First-principles data

Formula & Case & Theory & Remark & 2D polarization Pz (+z upward, normal to the layers) [pC/m] & Vacuum-to-vacuum electrostatic potential step (top minus bottom) [V] \\
\hline
α-In2Se3-type monolayer GaInS3 (S-Ga-S-In-S, bottom to top) & relaxed from a polar seed structure with metal-anion tetrahedra below and octahedra above & HSE06 on r2SCAN+rVV10 geometries & not checked against measurements & -15.99 & -1.806 \\
CuInP2S6-type monolayer of CuYP2S6 & relaxed from a polar start, dipole up & HSE06 on r2SCAN+rVV10 geometries & not checked against measurements; another form is lower than the polar one & 4.5 & 0.508 \\
CuInP2S6-type monolayer of CuSbP2S6 & relaxed from a polar start, dipole up & HSE06 on r2SCAN+rVV10 geometries & not checked against measurements; another form is lower than the polar one & 2.05 & 0.232 \\